## KScSe2 [R-3m], on the lattice of KScS2
DFT-HSE06 results
calculated minimum direct band gap: 3.070 eV

## Ba2ZnF6 [P-3m1]
DFT (LDA) results
calculated minimum direct band gap: 6.338 eV

## SnSe2 [R-3m]
r2SCAN+D3(BJ) results
calculated minimum direct band gap: 0.822 eV
expt.: SnSe2 (CdI2 type, P-3m1): smallest direct gap 1.62 eV (single crystal, 300 K, forbidden direct transitions, optical absorption edge)

## Ga2SiS [I-42d]
r2SCAN+rVV10 results
calculated minimum direct band gap: 1.833 eV

## Ruddlesden-Popper Sr2TiO4, +1.5% shear strain between [100] and [001]
DFT-PBEsol results
calculated minimum direct band gap: 2.131 eV

## KH2I [Pmmn]
DFT-HSE06 results
calculated minimum direct band gap: 5.246 eV

## Li2O [P42/mnm], +3% biaxial strain in the (001) plane, other dimensions held
HSEsol results
calculated minimum direct band gap: 4.636 eV

## ordered In0.6Ga0.4As0.2Sb0.8 [Imm2]
DFT-HSE06 results
calculated minimum direct band gap: 0.218 eV

## Ga2TaAsO8 [Cmmm]
DFT-PBEsol results
calculated minimum direct band gap: 1.155 eV

## NaGaO2 [R-3m], +3% biaxial strain in the (0001) plane
DD-RSH-CAM results
calculated minimum direct band gap: 6.537 eV

## B2AsSb [R3m]
DFT (LDA) results
calculated minimum direct band gap: 1.568 eV

## ordered In0.8Al0.2Sb [I-4m2]
DFT-HSE06 results
calculated minimum direct band gap: 0.612 eV